Computed values

formula & space group & method & result \\
\hline
Sb3TeAt7 & P3m1 & r2SCAN+rVV10 & antimony electric field gradient (V$_{zz}$) -8.25 ×10²¹ V/m²; electric field gradient asymmetry η at the antimony nucleus 0.05; absolute value of the nuclear quadrupole coupling constant of antimony 108 MHz; highest zero-field quadrupole resonance frequency of the Sb nuclei 32.5 MHz; tellurium electric field gradient (V$_{zz}$) -3.32 ×10²¹ V/m²; electric field gradient asymmetry η at the tellurium nucleus 0.00 \\
SrCu$_5$Au$_7$ & Imm2, No. 44 & DFT (r2SCAN) & strontium electric field gradient (V$_{zz}$) -0.51 ×10²¹ V/m²; electric field gradient asymmetry η at the strontium nucleus 0.30; absolute value of the nuclear quadrupole coupling constant of strontium 3.78 MHz; highest zero-field quadrupole resonance frequency of the Sr nuclei 0.625 MHz \\
Tl$_3$Pu$_2$SnTe$_6$ & C2/m, No. 12 & r2SCAN+rVV10 & tin electric field gradient (V$_{zz}$) -2.73 ×10²¹ V/m²; electric field gradient asymmetry η at the tin nucleus 0.30 \\
Sc$_2$HfInC & P4/mmm, No. 123 & DFT (r2SCAN) & scandium electric field gradient (V$_{zz}$) -9.80 ×10²¹ V/m²; electric field gradient asymmetry η at the scandium nucleus 0.15; absolute value of the nuclear quadrupole coupling constant of scandium 52.2 MHz; highest zero-field quadrupole resonance frequency of the Sc nuclei 11.2 MHz; hafnium electric field gradient (V$_{zz}$) -64.7 ×10²¹ V/m²; electric field gradient asymmetry η at the hafnium nucleus 0.00 \\
Ba$_3$BPS$_7$ & Pnma, No. 62 & r2SCAN+rVV10 & boron electric field gradient (V$_{zz}$) 2.48 ×10²¹ V/m²; electric field gradient asymmetry η at the boron nucleus 0.13; absolute value of the nuclear quadrupole coupling constant of boron 2.43 MHz; highest zero-field quadrupole resonance frequency of the B nuclei 1.22 MHz; phosphorus electric field gradient (V$_{zz}$) -0.31 ×10²¹ V/m²; electric field gradient asymmetry η at the phosphorus nucleus 0.81 \\
La$_2$NiPd & P2$_1$/m, No. 11 & DFT (r2SCAN) & nickel electric field gradient (V$_{zz}$) 2.62 ×10²¹ V/m²; electric field gradient asymmetry η at the nickel nucleus 0.20; absolute value of the nuclear quadrupole coupling constant of nickel 10.3 MHz; highest zero-field quadrupole resonance frequency of the Ni nuclei 5.16 MHz; palladium electric field gradient (V$_{zz}$) 6.22 ×10²¹ V/m²; electric field gradient asymmetry η at the palladium nucleus 0.83 \\
K$_3$Er$_2$YS$_6$ & C2/m, No. 12 & r2SCAN+rVV10 & yttrium electric field gradient (V$_{zz}$) 2.08 ×10²¹ V/m²; electric field gradient asymmetry η at the yttrium nucleus 0.01 \\
NiAsO$_2$ & R$\bar{3}$m, No. 166 & r2SCAN+U & nickel electric field gradient (V$_{zz}$) 0.61 ×10²¹ V/m²; electric field gradient asymmetry η at the nickel nucleus 0.00; absolute value of the nuclear quadrupole coupling constant of nickel 2.37 MHz; highest zero-field quadrupole resonance frequency of the Ni nuclei 1.19 MHz; arsenic electric field gradient (V$_{zz}$) 0.38 ×10²¹ V/m²; electric field gradient asymmetry η at the arsenic nucleus 0.00 \\
SrAgSb & P6$_3$/mmc, No. 194 & r2SCAN+rVV10 & strontium electric field gradient (V$_{zz}$) 0.20 ×10²¹ V/m²; electric field gradient asymmetry η at the strontium nucleus 0.00; absolute value of the nuclear quadrupole coupling constant of strontium 1.48 MHz; highest zero-field quadrupole resonance frequency of the Sr nuclei 0.246 MHz; silver electric field gradient (V$_{zz}$) 16.1 ×10²¹ V/m²; electric field gradient asymmetry η at the silver nucleus 0.00 \\
HfPtSi & Pnma, No. 62 & DFT (r2SCAN) & hafnium electric field gradient (V$_{zz}$) -9.29 ×10²¹ V/m²; electric field gradient asymmetry η at the hafnium nucleus 0.01; absolute value of the nuclear quadrupole coupling constant of hafnium 757 MHz; highest zero-field quadrupole resonance frequency of the Hf nuclei 162 MHz; silicon electric field gradient (V$_{zz}$) 1.89 ×10²¹ V/m²; electric field gradient asymmetry η at the silicon nucleus 0.06 \\
LaYGa & Pnma, No. 62 & DFT (r2SCAN) & gallium electric field gradient (V$_{zz}$) 1.05 ×10²¹ V/m²; electric field gradient asymmetry η at the gallium nucleus 0.02; absolute value of the nuclear quadrupole coupling constant of gallium 4.34 MHz; highest zero-field quadrupole resonance frequency of the Ga nuclei 2.17 MHz \\
BaSr$_2$SnN & P4/mmm, No. 123 & r2SCAN+rVV10 & barium electric field gradient (V$_{zz}$) -14.5 ×10²¹ V/m²; electric field gradient asymmetry η at the barium nucleus 0.00; absolute value of the nuclear quadrupole coupling constant of barium 82.7 MHz; highest zero-field quadrupole resonance frequency of the Ba nuclei 41.4 MHz; strontium electric field gradient (V$_{zz}$) -15.8 ×10²¹ V/m²; electric field gradient asymmetry η at the strontium nucleus 0.14 \\